Calculated properties

KNi2Se3 in R-3m, rhombohedral
functional: r²SCAN shifted to the HSE06 gap
ordinary index no at 589 nm (E ⊥ c): 4.37
refractive index along the c axis at 589 nm: 2.74

NaAgO in I4/mmm
functional: r²SCAN shifted to the HSE06 gap
ordinary index no at 589 nm (E ⊥ c): 2.23
refractive index along the c axis at 589 nm: 2.05

C12H12BIN8Pb in P-1
functional: r²SCAN+rVV10 shifted to the HSE06 gap
refractive index (589 nm, 29° from c): 1.81
index of refraction at 589 nm along a principal axis tilted 51° from b: 1.84
index of refraction at 589 nm along a principal axis tilted 43° from b: 1.90

BaSc2Ge3O10 in P21/m, monoclinic
functional: r²SCAN shifted to the HSE06 gap
real part of the refractive index for E ∥ b at 589 nm: 1.83
refractive index (589 nm, 44° from c): 1.85
refractive index n at 26° from [100] (λ = 589 nm): 1.88

AlTeBr in P21/c, monoclinic
functional: r²SCAN+rVV10 shifted to the HSE06 gap
refractive index nearly perpendicular to (100) at a wavelength of 589 nm: 2.23
refractive index (589 nm, 4° from c): 2.39
real part of the refractive index for E ∥ b at 589 nm: 2.40

NaLiFeCl4 in Imma, orthorhombic
functional: r²SCAN+U shifted to the HSE06 gap
index of refraction for a-polarized light (589 nm): 1.72
real part of the refractive index for E ∥ b at 589 nm: 1.71
refractive index along the c axis at 589 nm: 1.71

KGdPo2 in R-3m, rhombohedral
functional: r²SCAN+rVV10 shifted to the HSE06 gap
ordinary index no at 589 nm (E ⊥ c): 3.47
refractive index along the c axis at 589 nm: 2.87

MgSeO3·6H2O in R3, rhombohedral
functional: r²SCAN+rVV10 shifted to the HSE06 gap
ordinary index no at 589 nm (E ⊥ c): 1.60
refractive index along the c axis at 589 nm: 1.54